Computed values

| crystal | space group | system | functional | result |
|---|---|---|---|---|
| CdAsI | No. 11 | (001)-plane biaxial strain: +3% | rVV10 | DOS within ~0.2 eV of EF 0.224 states/eV per atom; strain energy Es 6.980 meV/atom; mean biaxial stress (tension positive) 1.042 GPa |
| In3Al2Sb3As2 | Cm | +2% biaxial strain in the (001) plane, other dimensions held | HSE06 | calculated Eg^dir 0.603 eV; strain energy Es 9.578 meV/atom; mean biaxial stress (tension positive) 2.342 GPa |